Calculated properties

Formula; Symmetry; System; Theory; Result; experimental value
Ac3AlS6; Cmc21; -; r2SCAN+rVV10; "density 5.30 g/cm³; energy above competing phases 23 meV/atom; cohesive energy 5.62 eV/atom"; -
tetragonal Al2GeSe; I-42d; -; an optimally tuned hybrid with spin-orbit coupling; calculated band gap 1.96 eV; -
Cs2CoO3; Cmcm; -; r2SCAN+U; "density 4.61 g/cm³; energy above competing phases 19 meV/atom"; -
tetragonal Ta4W2Mo3; I4/mmm; (112)-oriented surface; r2SCAN; work function 4.45 eV; -
Ge2SiO6; Ibam; -; HSE06; calculated band gap 5.90 eV; -
tetragonal AgBe2AlTe4; I-4; -; HSE06; "complexity factor of the holes in HSE06 0.8; hole mass in HSE06, in the lightest direction 0.47 mₑ; hole mass in HSE06, in the heaviest direction 0.54 mₑ; least vertical distance from the holes' band to the next, near its edge, in HSE06 0.06 eV; assured complexity factor of the holes in HSE06 0.8; assured density-of-states mass of the holes in HSE06 0.44 mₑ"; -
cubic V6FeGa; Pm-3; -; r2SCAN; formation energy -0.16 eV/atom; -
tetragonal LuAgSb2; P4/nmm; (103)-oriented surface; r2SCAN; work function 4.41 eV; -
hexagonal LiIrGa; P63/mmc; -; r2SCAN; volume 12.8 Å³/atom; -
thortveitite-type Mg2As2O7; -; -; r2SCAN; "density 3.97 g/cm³; energy above competing phases -3 meV/atom; cohesive energy 4.69 eV/atom"; density = 3.982 g/cm³ (thortveitite type, directly measured density)
hexagonal LaVGe3; P63/mmc; (11-20)-oriented surface; PBEsol; work function 4.32 eV; -
Y2BiO2; I4/mmm; (101) surface; r2SCAN; work function 3.94 eV; -
rock-salt YAs; Fm-3m; (100)-oriented surface; r2SCAN+rVV10; surface energy 0.90 J/m2; -
hexagonal Zr5CuIn3; P-62m; no spin; r2SCAN; formation energy -0.33 eV/atom; -
cubic Ru2NbSi; Fm-3m; (110)-oriented surface; r2SCAN; surface energy 1.42 J/m2; -
Ti5As3; Pnma; -; r2SCAN; "density 6.03 g/cm³; energy above competing phases 24 meV/atom; cohesive energy 4.98 eV/atom; states at Fermi level 0.72 per eV per atom"; -